According to DFT (r2SCAN), a vanadium-for-silicon substitution neighboring the fluorine interstitial in 4H-SiC (space group P6₃mc, no. 186) (ground-state structure at each charge state q) (remark: not checked against measurements) has a lowest principal value of the force dipole tensor at defect charge q = -2, Fermi level at the top of the valence band (positive when it dilates the crystal) of 16.5 eV, a second-largest principal value of the elastic dipole tensor P_ij at q = -2 with the Fermi level at the valence band edge (positive sign for expansion) of 18.9 eV and a highest principal component of the elastic dipole tensor, P_max (charge state -2, Fermi level at the valence band maximum, positive for expansion of the host) of 26.3 eV.
At the hybrid DFT (HSE06) level, Ga on Al's site next to interstitial N in wurtzite AlN (space group P63mc) (in its lowest form at each charge) (remark: not checked against measurements) shows a lowest principal value of the force dipole tensor at defect charge q = +2, Fermi level at the top of the valence band (positive when it dilates the crystal) of 10.4 eV, a second-largest principal value of the elastic dipole tensor P_ij at q = +2 with the Fermi level at the valence band edge (positive sign for expansion) of 11.5 eV and a highest principal component of the elastic dipole tensor, P_max (charge state +2, Fermi level at the valence band maximum, positive for expansion of the host) of 32.7 eV.
At the DFT (r2SCAN) level, an arsenic-for-nitrogen substitution neighboring a zinc-for-gallium substitution in GaN (ground-state structure at each charge state q) (remark: not checked against measurements) shows a lowest principal value of the force dipole tensor at defect charge q = -1, Fermi level at the top of the valence band (positive when it dilates the crystal) of 20.4 eV, a second-largest principal value of the elastic dipole tensor P_ij at q = -1 with the Fermi level at the valence band edge (positive sign for expansion) of 20.9 eV and a highest principal component of the elastic dipole tensor, P_max (charge state -1, Fermi level at the valence band maximum, positive for expansion of the host) of 24.8 eV.
According to hybrid DFT (HSE06), a calcium-for-hafnium substitution neighboring a fluorine-for-oxygen substitution in monoclinic HfO₂ (ground-state structure at each charge state q) (remark: not checked against measurements) has a lowest principal value of the force dipole tensor at defect charge q = -1, Fermi level at the top of the valence band (positive when it dilates the crystal) of 6.5 eV, a second-largest principal value of the elastic dipole tensor P_ij at q = -1 with the Fermi level at the valence band edge (positive sign for expansion) of 8.2 eV and a highest principal component of the elastic dipole tensor, P_max (charge state -1, Fermi level at the valence band maximum, positive for expansion of the host) of 14.8 eV.
At the DFT-PBEsol level, interstitial Ag in BN (space group F-43m) (in the lowest form on its migration path) (remark: not checked against measurements) shows a lowest principal value of the force dipole tensor at defect charge q = +1, Fermi level at the top of the valence band (positive when it dilates the crystal) of 43.7 eV, a second-largest principal value of the elastic dipole tensor P_ij at q = +1 with the Fermi level at the valence band edge (positive sign for expansion) of 54.8 eV and a highest principal component of the elastic dipole tensor, P_max (charge state +1, Fermi level at the valence band maximum, positive for expansion of the host) of 54.8 eV.